[DFT (r2SCAN)] RbKNaAlH2F4(110) (P4_2/mmc): specific surface energy = 0.44 J/m2
[DFT (r2SCAN)] TiSi15C16(01-11) (P3m1) (remark: may be polar): specific surface energy = 3.30 J/m2
[DFT (r2SCAN)] Ir3In3Ge4(111) (Im-3m): specific surface energy = 0.97 J/m2
[DFT (r2SCAN)] AgSe(100) (Pbca): specific surface energy = 0.29 J/m2
[DFT (r2SCAN)] Ti2SnO6(10-11) (P-31m): specific surface energy = 0.95 J/m2
[DFT (r2SCAN)] VGe2(10-10) (P6_222): specific surface energy = 1.33 J/m2
[r2SCAN+rVV10] 4H-AlN(20-21) (P6_3mc) (remark: may be polar): specific surface energy = 3.31 J/m2
[DFT (r2SCAN)] Sc5As2Te4(100) (P2/m): specific surface energy = 0.68 J/m2
[r2SCAN+rVV10] Ba2SnSbO6(210) (Fm-3m): specific surface energy = 0.85 J/m2
[DFT (r2SCAN)] Zn2PdAuO4(10-2) (P2/m) (remark: may be polar): specific surface energy = 1.05 J/m2
[DFT (r2SCAN)] Sc4Ru5In(01-18) (R-3m): specific surface energy = 1.85 J/m2
[DFT (r2SCAN)] luzonite Ga3AlAs4 (P-43m), (110) surface: specific surface energy = 0.75 J/m2
[DFT (r2SCAN)] BeSiO3(010) (Ibam): specific surface energy = 1.57 J/m2
[DFT (r2SCAN)] ordered Ge0.25Si0.75(01-15) (R-3m): specific surface energy = 1.35 J/m2
[DFT (r2SCAN)] ferroselite (FeSe2), (010) surface plane, no spin: specific surface energy = 1.13 J/m2
[DFT (r2SCAN)] ZnGaBO4(11-20) (R3): specific surface energy = 1.08 J/m2
[DFT (r2SCAN)] RhPdAl2 (Fm-3m), (331) surface: specific surface energy = 1.58 J/m2
[DFT (r2SCAN)] AcSeS (Pnma), (111) surface: specific surface energy = 0.59 J/m2
[r2SCAN+rVV10] Ir3Te4(0001) (R-3m): specific surface energy = 0.37 J/m2
[DFT (r2SCAN)] Ca6AgIn2(301) (P4_2/mnm): specific surface energy = 0.64 J/m2
[DFT (r2SCAN)] Zr3Si2(211) (P4/mbm): specific surface energy = 1.98 J/m2
[DFT (r2SCAN)] MgGaAlO4(121) (Imma) (remark: may be polar): specific surface energy = 1.80 J/m2
[DFT (r2SCAN)] β-FeSi2(211), no spin: specific surface energy = 2.19 J/m2
[DFT (r2SCAN)] Ti2VC3 (Immm), (103) surface: specific surface energy = 1.54 J/m2
[DFT (PBEsol)] Al3Si2(011) (Pmma): specific surface energy = 1.09 J/m2
[DFT (r2SCAN)] SrPt2As2(105) (I4/mmm) (remark: perhaps lowered by a distortion): specific surface energy = 0.44 J/m2
[r2SCAN+U] γ-Ni2SiO4(311): specific surface energy = 1.96 J/m2
[DFT (r2SCAN)] LaMg7Al5(013) (Imm2): specific surface energy = 0.84 J/m2
[r2SCAN+rVV10] Cs4Te2Se3S(001) (Pm): specific surface energy = 0.27 J/m2
[DFT (r2SCAN)] chalcopyrite ZnSnP2(103): specific surface energy = 0.91 J/m2
[DFT (r2SCAN)] scheelite-type SrMoO4(112): specific surface energy = 0.60 J/m2
[DFT (r2SCAN)] KZn4As2P(001) (P4/mmm): specific surface energy = 0.27 J/m2